Simulation summary

We ran DFT (r2SCAN) on an In atom (bonded to 6 O at 2.09 to 2.31 Å) in a-InGaZnO$_4$ obtained at a quenching rate of 3 K ps⁻¹ (pristine, quenched model 2) (remark: such values missed their lab check, which had only other elements; a learned potential made the glass) and found that its QCC C_Q for In-115 is -183 MHz and its η$_Q$ is 0.58. We ran HSE06 on r2SCAN+rVV10 geometries on a free-standing (001) film of 6 cation layers cut from polar orthorhombic (Pca21) Hf0.5Zr0.5O2 (polar axis c, Hf and Zr in alternate planes, in-plane lattice relaxed, with areas as cut, with 1 × (OH⁻ added on the positive face and H⁺ added on the negative face) per 26 Å² cell) (remark: this method missed its lab check; sensitive to the arrangement of H; the k-mesh can miss a band edge) and found that its bulk-based ionization potential (IP) of the positive polar face is 7.54 eV and its ionization energy (IE) from the bulk VBM at the face with negative polarization charge is 7.29 eV. When a 3-atom In cluster on bare AlN(10-10) (unreacted with the surface) is calculated with DFT (PBEsol) (remark: the same calculation in r2SCAN+rVV10 missed its lab check), the energy of the heaped or upright form less the flat-lying form is 0.96 eV. We ran r2SCAN + a Boltzmann-Landauer line model on a polycrystalline fluorite CoSi2 interconnect line with no liner (trench twice as deep as wide, 295 K, diffuse (p = 0) walls, grain length equal to conductor width) (remark: not checked against measurements; some of the line model's inputs missed their lab checks; the grain boundaries' resistance may not be converged; a grain boundary is taken without spin, though a magnetic state lies lower; the grain boundaries' resistance may depend on the cell) and found that its resistivity added by grain-boundary scattering (10 nm wide trench) is 23.5 μΩ cm and its resistivity added by grain-boundary scattering (20 nm wide trench) is 11.7 μΩ cm. We ran HSE06+rVV10 on r2SCAN+rVV10 geometries on single Au atom on freestanding 1H-MoS$_2$ monolayer with an S divacancy formed by removing the top and bottom S atoms of one column (adatom binding site, substrate supercell of 79 atoms) and found that its HOMO energy referenced to vacuum at the atom-bearing face is -5.51 eV and its lowest unoccupied eigenvalue aligned to the electrostatic vacuum potential on the atom's side is -4.40 eV. When HfCl4 adsorbed on a full inhibitor layer of trichloro(propyl)silane (bound by Si(nPr)Cl3 → SiC3H7Cl2* + Cl*; 2.0 per nm²) on Cu (111), bare (1.48 nm² slab cell, gas phase at 10 Pa) is calculated with transition-state theory on r2SCAN+rVV10 (remark: not checked against measurements; the adsorbed precursor has a lower state, perhaps behind a barrier; with estimated vibrations), the log10(θ) at adsorption-desorption equilibrium for the intact molecule, 250 °C, reactions ignored is -9.1. We ran detailed balance with unit sticking on rev-vdW-DF2 on SiClF3 adsorbed on Mo/Si-terminated tetragonal MoSi2(110) (remark: this method missed its lab check on binding energies) and found that its log10 k$_{des}$ (s⁻¹) at 200 °C is 11.5, its log10 k$_{des}$ (s⁻¹) at 300 °C is 12.2 and its log10 k$_{des}$ (s⁻¹) at 400 °C is 12.6. When perovskite SrTiO$_3$ with 1 In substituting for Ti and 1 H interstitial per 8 formula units (stress-free P1 cell, most stable ordering found, pseudocubic frame with a ≤ b ≤ c) is calculated with DFT-LDA (remark: not checked against measurements), the unit-cell dimension a is 3.837 Å, the b-axis lattice constant is 3.869 Å, the cell parameter along the c axis is 3.969 Å, the volume per formula unit is 58.93 Å³, the mean metal–anion–metal bridging angle between octahedra is 166.7 ° and the largest departure of a unit-cell angle from 90° is 0.2 °. When CNH adsorbed on the nitrogen-terminated (10$\bar{1}$1) face of epsilon-phase TaN is calculated with r2SCAN+rVV10//rev-vdW-DF2 (remark: the same calculation in rev-vdW-DF2 missed its lab check), the formation energy (gas-phase references: CH$_4$, NH$_3$, H$_2$) is 0.68 eV. When gaseous Rh(CH2CHCHCH2)Cp is calculated with ωB97X-D3(BJ), the permanent electric dipole moment (μ) is 0.78 D. When gaseous SbCl3(PH3) (name: trichloro(phosphine)antimony) is calculated with CCSD(T)//ωB97X-D3(BJ) (remark: not checked against measurements; DFT may falsely share the charge between the ion's pieces), the AIE (cation is a loosely bound fragment complex) is 9.06 eV. When the etch step CCl4(g) → CCl3 (near the surface, with no covalent bond to it) + Cl (on 2 Hf), where the CCl3 is held as a cation (CCl4 breaking its C-Cl bond) on bare monoclinic HfO2(001) (1.06 nm² cell) is calculated with HSE06-D3(BJ)//r2SCAN+rVV10 (remark: not checked against measurements; the product is barely a minimum; the surface is metastable, as it has a lower form), the reaction energy referenced to the separated reactants is 0.09 eV.